First-principles data

radium calcium antimonide RaCa₂Sb₂ (P3̄m1) | r2SCAN | average electron effective mass 0.54 m0
intermetallic CuAl₃ (R3̄m), (112̄0) surface, 5.6 Å film | HSE06 | work function 4.27 eV